- amorphous HfO$_2$ surface with 6.7 nm⁻² OH, modified by OH→F replacement at 5.0 nm⁻², recoil ejection of HfF from the surface, 26.71 eV recoil along the outward surface normal applied to HfF as a unit, bridging ligands included, 5 Hf-O and 1 F-Hf surface bonds, Hf 4.36 Å beneath the topmost atom, 1.19 nm² supercell, T = 0 K, single MD trajectory, fragment taken as the kicked atoms with any ligands carried along, less any that detached: r2SCAN molecular dynamics (remark: may be off, as the trajectory didn't conserve energy well; a learned potential made the glass) rise of the departing fragment (at 94.3 fs) 3.53 Å, rise of the departing fragment (at 112.3 fs) 4.00 Å, rise of the departing fragment (at 136.3 fs) 4.53 Å, rise of the departing fragment (at 157.3 fs) 5.00 Å, rise of the departing fragment (at 181.3 fs) 5.51 Å, rise of the departing fragment (at 211.3 fs) 6.02 Å
- clean Ge(100)-p(2×2) buckled-dimer surface after addition of 18.8 O atoms per nm², recoil ejection of GeO from the surface, kick along the outward normal to the group GeO as a whole with ligands that it shared with its neighbours, which has 3 Ge-O and 1 O-Ge bonds to the surface and whose Ge lies 1.11 Å below the highest atom, 1.28 nm² cell at 0 K, one trajectory after a recoil of 18.21 eV, the departing fragment being the kicked atoms with any ligands that hung on them, less any that have broken away: r2SCAN molecular dynamics rise of the departing fragment (at 8.5 fs) 0.52 Å, rise of the departing fragment (at 17.42 fs) 1.03 Å, rise of the departing fragment (at 27.17 fs) 1.52 Å, rise of the departing fragment (at 38.78 fs) 2.02 Å, rise of the departing fragment (at 52.98 fs) 2.51 Å, rise of the departing fragment (at 73.33 fs) 3.01 Å
- rearranged form of fluorinated wurtzite ZnO(10-10), with F, recoil ejection of ZnF from the surface, kick along the outward normal to the group ZnF as a whole with ligands that it shared with its neighbours, which has 3 Zn-F, 1 Zn-O and 1 F-Zn bonds to the surface and whose Zn lies 1.34 Å below the highest atom, 1.34 nm² cell at 0 K, one trajectory after a recoil of 6.119 eV, the departing fragment being the kicked atoms with any ligands that hung on them, less any that have broken away: r2SCAN molecular dynamics (remark: may be off, as the trajectory didn't conserve energy well) rise of the departing fragment (at 15.28 fs) 0.55 Å, rise of the departing fragment (at 32.36 fs) 1.05 Å, rise of the departing fragment (at 53.36 fs) 1.57 Å, rise of the departing fragment (at 74.36 fs) 2.01 Å, rise of the departing fragment (at 104.36 fs) 2.54 Å, rise of the departing fragment (at 146.36 fs) 3.02 Å
- H-terminated Si(110) (one H per surface Si) after addition of 1.6 HF per nm², recoil ejection of F from the surface, kick along the outward normal to the F atom, which has 1 F-Si bond to the surface and is outermost, 1.25 nm² cell at 0 K, one trajectory after a recoil of 5.33 eV, the departing fragment being the kicked atoms with any ligands that hung on them, less any that have broken away: r2SCAN molecular dynamics (remark: may be off, as the trajectory didn't conserve energy well) rise of the departing fragment (at 7.59 fs) 0.53 Å, rise of the departing fragment (at 16.38 fs) 1.03 Å, rise of the departing fragment (at 31.38 fs) 1.52 Å, rise of the departing fragment (at 62.88 fs) 2.00 Å, rise of the departing fragment (at 109.38 fs) 2.53 Å, rise of the departing fragment (at 158.88 fs) 3.01 Å
- rearranged form of amorphous Al2O3 with OH, recoil ejection of Al(OH) from the surface, kick along the outward normal to the group Al(OH) as a whole, which has 3 Al-O bonds to the surface and whose Al lies 1.63 Å below the highest atom, 1.11 nm² cell at 0 K, one trajectory after a recoil of 17.14 eV, the departing fragment being the kicked atoms with any ligands that hung on them, less any that have broken away: r2SCAN molecular dynamics (remark: a learned potential made the glass) rise of the departing fragment (at 6.26 fs) 0.53 Å, rise of the departing fragment (at 12.77 fs) 1.04 Å, rise of the departing fragment (at 19.71 fs) 1.51 Å, rise of the departing fragment (at 28.73 fs) 2.02 Å, rise of the departing fragment (at 40.56 fs) 2.51 Å, rise of the departing fragment (at 58.51 fs) 3.00 Å